[HSE06] Ru2PtGa3 intermetallic (P4/mmm), (1 0 1) surface plane, film 8.6 angstroms in thickness: calculated band-gap energy = 0.00 eV
[r2SCAN] Hf2Se3Te (P3m1), Sb substituting for Te (site 1 of 2), substitution level 1/8 (remark: doubtful: it includes the strain energy of another functional's geometry): substitution energy E_sub = 1.54 eV
[HSE06+D3(BJ)] Bi2Sb2S3Te3 (C2/m), neutral missing Te atom (6-fold site), 30-atom simulation cell, with respect to the elemental phases (remark: doubtful: it includes the strain energy of another functional's geometry): formation energy E_f = 2.26 eV
[LDA] calcium bismuth oxide (CaBiO3) (C2/c), neutral missing Bi atom (site 1 of 2), 40-atom simulation cell, with respect to the elemental phases (remark: doubtful: it includes the strain energy of another functional's geometry): formation energy E_f = 5.82 eV
[SG4] Nb2Mo intermetallic (I4/mmm), (0 0 1) surface plane, film 14.6 angstroms in thickness: density of states within about 0.2 eV of the Fermi energy = 1.015 states/eV per atom
[PBEsol+DMFT] barium cobalt tantalum oxide (BaCoTaO5) (C2/c): maximum long-time d-shell magnetic moment in the paramagnetic phase = 3.691 μ_B, maximum equal-time d-shell moment = 3.728 μ_B
[HSE06] lead zirconium oxide (PbZrO3) (Imma), Cu substituting for Pb, substitution level 1/8 (remark: doubtful: it includes the strain energy of another functional's geometry): substitution energy E_sub = 3.01 eV
[r2SCAN+SOC] indium lead iodide (InPb2I5) (Fmmm), neutral missing Pb atom (site 2 of 2), 32-atom simulation cell, with respect to the elemental phases (remark: doubtful: it includes the strain energy of another functional's geometry): formation energy E_f = 2.50 eV